Computed values

crystal & case & functional & normal kinetic energy of CuO at 128.42 fs [eV] & normal kinetic energy of CuO at 180.31 fs [eV] \\
\hline
initially bare Cu(111), then modified (added O: 4.6 per nm²) & recoil ejection of CuO from the surface, kick along the outward normal to the group CuO as a whole with ligands that it shared with its neighbours, which has 9 Cu-Cu and 2 O-Cu bonds to the surface and whose Cu lies 1.10 Å below the highest atom, 0.66 nm² cell at 0 K, one trajectory after a recoil of 7.869 eV & r²SCAN molecular dynamics & 0.77 & 0.22 \\